Computed values

We ran r2SCAN on a F–H defect pair (F_i–H_i) in monoclinic HfO2 (overall spin moment 1 μB when the defect charge is -1, 0 μB when it is -2, metastable arrangement when it is -1) (remark: one charge is never the lowest (negative U); the pair isn't bound at some charges) and found that its mass-weighted displacement ΔQ between the charge states (-1/-2) is 3.38 amu^½ Å and its largest displacement of an atom between the charge states (-1/-2) is 0.42 Å.